formula, symmetry, system, method, result
BaRh2Zn2, No. 139, "(100) surface, 11.2 Å thick", r2SCAN, mean NN distance 2.604 Å; separation of the film's two opposite outermost atomic planes 9.195 Å; shortest interatomic distance d_min 2.410 Å
HfPt7, I4/mmm, "(100) surface, 7.9 Å film", r2SCAN, mean NN distance 2.730 Å; separation of the film's two opposite outermost atomic planes 5.986 Å; shortest interatomic distance d_min 2.698 Å
AuGaTe3, P-1, "(010) surface, 12.8 Å film", PBEsol, mean NN distance 2.622 Å; separation of the film's two opposite outermost atomic planes 12.00 Å; shortest interatomic distance d_min 2.572 Å
TiVSn, No. 139, "(001) surface, 21.4 Å thick", r2SCAN, mean NN distance 2.729 Å; separation of the film's two opposite outermost atomic planes 18.63 Å; shortest interatomic distance d_min 2.720 Å
SrMg4Ag2, P42/mnm, "(001) surface, 11.4 Å film", r2SCAN, mean NN distance 2.882 Å; separation of the film's two opposite outermost atomic planes 9.116 Å; shortest interatomic distance d_min 2.779 Å
V5GaAl2, -, "(100) surface slab, thickness ≈ 9 Å, indexed as {110} in the underlying tetragonal cell, Zn substituted for the outermost Al", PBEsol, mean NN distance 2.517 Å; vertical distance between the top and bottom atoms 7.393 Å; shortest interatomic distance between a substituted site and the remainder of the film 2.540 Å
CaMgS2, -, "(001) surface slab, around 8 Å in thickness, indices relative to the ordered structure's axes, outermost Mg exchanged for Mn", PBEsol, mean NN distance 2.516 Å; vertical distance between the top and bottom atoms 5.607 Å; shortest interatomic distance between a substituted site and the remainder of the film 2.381 Å
SiGeO4, No. 65, "(010) surface, 6.1 Å thick", PBEsol, mean NN distance 1.778 Å; separation of the film's two opposite outermost atomic planes 5.599 Å; shortest interatomic distance d_min 1.689 Å
TaNbVW, -, "(110) surface slab, roughly 11 Å in thickness, outermost Nb sites occupied by Ti", PBEsol, mean NN distance 2.667 Å; vertical distance between the top and bottom atoms 8.819 Å; shortest interatomic distance between a substituted site and the remainder of the film 2.656 Å
Ge4SSe2Te, Pm, "sheet, 1 layer", r2SCAN+rVV10, mean NN distance 2.511 Å; vertical distance between the top and bottom atoms 2.729 Å; lattice parameter a 3.853 Å; lattice parameter b 9.044 Å
CoAsS, Pmn21, "(010) surface, 4.5 Å film", r2SCAN, mean NN distance 2.174 Å; separation of the film's two opposite outermost atomic planes 4.058 Å; shortest interatomic distance d_min 2.126 Å
rhombohedral CrCl3, -, "2D sheet, 2-layer slab", rev-vdW-DF2, mean NN distance 2.342 Å; vertical distance between the top and bottom atoms 8.419 Å; mean layer spacing 5.752 Å